Simulation summary

We ran DD-r²SCANH with spin-orbit coupling on the tantalum tungsten oxide Ta2W2O11 in R-3m and found that its theoretical band-gap energy is 5.23 eV. We ran HSE06 on Cu2ZnSiTeS3 in Cm and found that its theoretical band-gap energy is 1.85 eV. When Ca4N2S in Cmcm is calculated with HSE06, the theoretical band-gap energy is 1.92 eV. We ran HSE06 on Ca4Ti3O10 in Pbca and found that its theoretical band-gap energy is 4.03 eV. When L21 Ni2HfGa is calculated with r²SCAN+rVV10, the theoretical band-gap energy is 0.00 eV. When the gallium titanium ruthenium fluoride Ga7Ti8RuF48 in P-1 is calculated with HSE06, the theoretical band-gap energy is 1.90 eV. We ran HSE06 on KNaO in P4/nmm and found that its theoretical band-gap energy is 3.84 eV. When MgAl2Po4 in P-3m1 is calculated with HSE06 (remark: without spin-orbit coupling), the theoretical band-gap energy is 0.16 eV. When Na4Ge2Si3O12 in R-3c is calculated with evGW0, the theoretical band-gap energy is 7.56 eV. When Sb3O2S3 in I4/mmm is calculated with HSE06, the theoretical band-gap energy is 0.43 eV. When C2HN7O6 in P21/c is calculated with evGW0, the theoretical band-gap energy is 7.35 eV. When BaAs2O6 in C2/c is calculated with HSE06 with spin-orbit coupling, the theoretical band-gap energy is 4.97 eV. We ran evGW0 on AsSeS5 in P1 and found that its theoretical band-gap energy is 3.57 eV. When (XeF2)8(PF5)(IF5)7 in I4 is calculated with HSE06, the theoretical band-gap energy is 4.70 eV. When TmBiPo3 in R3m is calculated with HSE06 (remark: 4f levels left out), the theoretical band-gap energy is 0.70 eV. When the terbium cobalt oxide TbCoO3 in Pnma is calculated with HSE06 (remark: 4f levels left out), the theoretical band-gap energy is 3.12 eV. When the barium cadmium oxide BaCdO2 in Pnma (start: r²SCAN) is calculated with GW (G₀W₀@r²SCAN), the theoretical band-gap energy is 2.47 eV. We ran evGW0 on ordered Cd0.5Zn0.5Te in I-42d and found that its theoretical band-gap energy is 2.17 eV. When the manganese gallium oxide Mn3Ga2O8 in C2/m is calculated with HSE06, the theoretical band-gap energy is 2.99 eV. When Cs2Sn(NH2)6 in P-3 is calculated with HSE06, the theoretical band-gap energy is 4.25 eV. We ran G0W0 with spin-orbit coupling on the thallium mercury tin telluride Tl2HgSnTe4 in I-42m and found that its theoretical band-gap energy is 0.55 eV. We ran r2SCAN on UTaC2 in R-3m (no spin) and found that its theoretical band-gap energy is 0.00 eV. We ran HSE06 on CdGa2GeO6 in R3 and found that its theoretical band-gap energy is 3.57 eV. We ran DD-r²SCANH with spin-orbit coupling on ordered Hg0.2Zn0.8S in I-4 and found that its theoretical band-gap energy is 3.01 eV.